Computed values

Compound & Case & Theory & Remark & C 1s XPS binding energy referred to the vacuum level of the surface before adsorption and calibrated to a single measured peak [eV] \\
\hline
α-cristobalite SiO2(101) with 4.9 single silanols per nm² & C atom (in C8H20MoN3; bonded to N and 3 C; one of 2 alike) of the adsorbed product of the step O-Mo(NtBu)2(NMe2)* + NH3 → O-Mo(NtBu)2(NH2)* + HNMe2 (earlier: Mo(NtBu)2(NMe2)2 binds at O-H and loses NMe2 as HNMe2), coverage 0.61 per nm² & PBEsol ΔSCF on r2SCAN+rVV10 geometries & its lab check passed, but had no case like this; the product may have lower forms & 291.55 \\